First-principles data

Crystal, Space group, Theory, Result
cubic CaMgZnGa, F-43m, DFT-r2SCAN, reflectivity (450 nm) 68 %; reflectivity (550 nm) 79 %; reflectivity (633 nm) 79 %; reflectivity (650 nm) 78 %
hexagonal KNi2In9, P6/mmm, DFT-r2SCAN, width of the hyperbolic region 0.00 eV; mean imaginary part of the interband dielectric function from 800 to 2500 nm 51
monoclinic EuPSe3, P2_1/c, r²SCAN+rVV10, theoretical band gap 0.48 eV
monoclinic CaY2Ni4In2, C2/m, DFT-r2SCAN, volume 19.8 Å3/atom
monoclinic NiPd2Se4, C2/m, DFT-r2SCAN, unscreened Drude plasma energy 3.95 eV; lowest of the three principal unscreened plasma energies 3.40 eV; position of the lowest plasmon resonance 19.98 eV; plasmonic figure of merit −ε′/ε″ at 633 nm 0.80; solar absorptivity of the opaque material 30 %; fraction of daylight transmitted by a 10-nm-thick film 31 %
orthorhombic FeRh3, Cmmm, DFT-r2SCAN, maximum local spin magnetic moment μ_spin within a sphere 3.35 μB
BaAg5In2, Immm, DFT-r2SCAN, Im ε_inter at ħω = 0.5 eV 62; Im ε_inter at ħω = 0.75 eV 36; Im ε_inter at ħω = 1 eV 33; Im ε_inter at ħω = 1.25 eV 33; Im ε_inter at ħω = 1.5 eV 26; Im ε_inter at ħω = 2 eV 12
Rb2KCdH5, I4/mcm, DFT-r2SCAN, 4p orbital population per Rb atom (occupied states) 6.0; mean energy of the filled rubidium 4p states measured from the valence band edge -10.55 eV; 3p orbital population per K atom (occupied states) 6.0; mean energy of the filled potassium 3p states measured from the valence band edge -13.76 eV; 4d orbital population per Cd atom (occupied states) 10; mean energy of the filled cadmium 4d states measured from the valence band edge -7.45 eV